crystal & space group & theory & result \\
\hline
Ga₂Ag₃Mg & Pmmn, No. 59 & r²SCAN & formation energy -0.07 eV per atom \\
Mg2NbO2F3 & P2/m & HSE & calculated band gap 2.21 eV \\